When Nb2PdAl3 (P63/mmc) is calculated with PBEsol, the elastic constant C33 is 313.5 GPa, the elastic constant C44 is 100.5 GPa, the Poisson's ratio (Hill average) is 0.246, the longitudinal speed of sound in a polycrystal is 6.752 km/s, the transverse speed of sound in a polycrystal is 3.920 km/s and the elastic Debye temperature is 520.5 K. When Ni3GeSi (P-6m2) is calculated with PBEsol, the elastic constant C33 is 347.2 GPa, the elastic constant C44 is 66.21 GPa, the Poisson's ratio (Hill average) is 0.333, the longitudinal speed of sound in a polycrystal is 6.140 km/s, the transverse speed of sound in a polycrystal is 3.073 km/s and the elastic Debye temperature is 446.8 K. We ran BEEF-vdW on Ru2IrCuAl2 (P4/mmm) and found that its elastic constant C33 is 282.2 GPa, its elastic constant C44 is 136.8 GPa, its Poisson's ratio (Hill average) is 0.281, its longitudinal speed of sound in a polycrystal is 5.731 km/s, its transverse speed of sound in a polycrystal is 3.161 km/s and its elastic Debye temperature is 439.9 K. We ran PBEsol on RhPdBi4 (P4/mmm) and found that its elastic constant C33 is 143.5 GPa, its elastic constant C44 is 20.11 GPa, its Poisson's ratio (Hill average) is 0.365, its longitudinal speed of sound in a polycrystal is 3.323 km/s, its transverse speed of sound in a polycrystal is 1.532 km/s and its elastic Debye temperature is 175.8 K. When Mg2Hf2Ti (I4/mmm) is calculated with PBEsol, the elastic constant C33 is 100.2 GPa, the elastic constant C44 is 56.21 GPa, the Poisson's ratio (Hill average) is 0.251, the longitudinal speed of sound in a polycrystal is 4.202 km/s, the transverse speed of sound in a polycrystal is 2.421 km/s and the elastic Debye temperature is 291.5 K. We ran optPBE-vdW on MnAlSi (I4mm) and found that its elastic constant C33 is 264.7 GPa, its elastic constant C44 is 173.7 GPa, its Poisson's ratio (Hill average) is 0.186, its longitudinal speed of sound in a polycrystal is 8.242 km/s, its transverse speed of sound in a polycrystal is 5.116 km/s and its elastic Debye temperature is 727.0 K. We ran PBEsol on Ni4Cu4Zn (I4/mmm) and found that its elastic constant C33 is 248.3 GPa, its elastic constant C44 is 113.6 GPa, its Poisson's ratio (Hill average) is 0.324, its longitudinal speed of sound in a polycrystal is 5.586 km/s, its transverse speed of sound in a polycrystal is 2.850 km/s and its elastic Debye temperature is 427.7 K. We ran PBEsol on VRu2Zn (P4/mmm) and found that its elastic constant C33 is 292.1 GPa, its elastic constant C44 is 96.39 GPa and its Poisson's ratio (Hill average) is 0.332. When Y3Ru2Ni (P4/mmm) is calculated with r²SCAN, the elastic constant C33 is 188.6 GPa, the elastic constant C44 is 38.21 GPa, the Poisson's ratio (Hill average) is 0.303, the longitudinal speed of sound in a polycrystal is 4.784 km/s, the transverse speed of sound in a polycrystal is 2.541 km/s and the elastic Debye temperature is 314.6 K. We ran PBEsol on SrMnIrP2 (I-4m2) and found that its elastic constant C33 is 85.76 GPa, its elastic constant C44 is 44.07 GPa, its Poisson's ratio (Hill average) is 0.257, its longitudinal speed of sound in a polycrystal is 4.698 km/s, its transverse speed of sound in a polycrystal is 2.687 km/s and its elastic Debye temperature is 343.5 K. We ran PBEsol on CaLaPd4Ge2 (P-6m2) and found that its elastic constant C33 is 79.37 GPa, its elastic constant C44 is 26.34 GPa, its Poisson's ratio (Hill average) is 0.317, its longitudinal speed of sound in a polycrystal is 3.919 km/s, its transverse speed of sound in a polycrystal is 2.029 km/s and its elastic Debye temperature is 251.2 K. We ran PBEsol on LaCoZn (P-62m) and found that its elastic constant C33 is 128.9 GPa, its elastic constant C44 is 45.55 GPa, its Poisson's ratio (Hill average) is 0.340, its longitudinal speed of sound in a polycrystal is 3.937 km/s, its transverse speed of sound in a polycrystal is 1.936 km/s and its elastic Debye temperature is 245.4 K. When Ti2PdSi2 (P4/mbm) is calculated with PBEsol, the elastic constant C33 is 230.0 GPa, the elastic constant C44 is 129.4 GPa, the Poisson's ratio (Hill average) is 0.246, the longitudinal speed of sound in a polycrystal is 7.207 km/s, the transverse speed of sound in a polycrystal is 4.182 km/s and the elastic Debye temperature is 566.9 K. We ran PBEsol on Ba4SnP (P4/mmm) and found that its elastic constant C33 is 53.21 GPa, its elastic constant C44 is 5.74 GPa, its Poisson's ratio (Hill average) is 0.327, its longitudinal speed of sound in a polycrystal is 2.869 km/s, its transverse speed of sound in a polycrystal is 1.456 km/s and its elastic Debye temperature is 141.0 K. We ran PBEsol on Hf3Fe2Cu (P4/mmm) and found that its elastic constant C33 is 263.7 GPa, its elastic constant C44 is 60.19 GPa, its Poisson's ratio (Hill average) is 0.325, its longitudinal speed of sound in a polycrystal is 4.493 km/s, its transverse speed of sound in a polycrystal is 2.287 km/s and its elastic Debye temperature is 306.8 K. We ran PBEsol on Sc4HfRu (P4/mmm) and found that its elastic constant C33 is 96.22 GPa, its elastic constant C44 is 41.12 GPa, its Poisson's ratio (Hill average) is 0.290, its longitudinal speed of sound in a polycrystal is 4.575 km/s, its transverse speed of sound in a polycrystal is 2.487 km/s and its elastic Debye temperature is 299.3 K.